Compound & Space group & Theory & Vibrational free energy (50 K) [meV/atom] & Vibrational free energy (100 K) [meV/atom] & Vibrational free energy (200 K) [meV/atom] & Vibrational free energy (298 K) [meV/atom] & Vibrational free energy (600 K) [meV/atom] & Vibrational free energy (1000 K) [meV/atom] \\
\hline
intermetallic Co3Ni4 & I4/mmm, tetragonal & r2SCAN & 38 & 37 & 24 & 1 & -112 & -321 \\
CsSi(P2O7)F & P2_1, monoclinic & r2SCAN & 95 & 93 & 85 & 70 & -4 & -154 \\
Ba2FeInO5 (barium iron indium oxide) & Cmc2_1, orthorhombic & r2SCAN+U & 50 & 47 & 33 & 10 & -99 & -301 \\
Cu2CdSiTe2Se2 & Fmm2 & r2SCAN+rVV10 & 27 & 21 & -3 & -38 & -188 & -447 \\
La3AlO6 & Cmc21 & r2SCAN & 59 & 57 & 46 & 27 & -69 & -253 \\
elpasolite Cs2NaYCl6 & - & r2SCAN+rVV10 & 22 & 14 & -15 & -55 & -221 & -501 \\
Ge3Te2Se & P3m1 & r2SCAN+rVV10 & 19 & 13 & -15 & -54 & -218 & -496 \\
GaRhS3 (gallium rhodium sulfide) & Pnma, orthorhombic & r2SCAN & 46 & 44 & 31 & 10 & -97 & -296 \\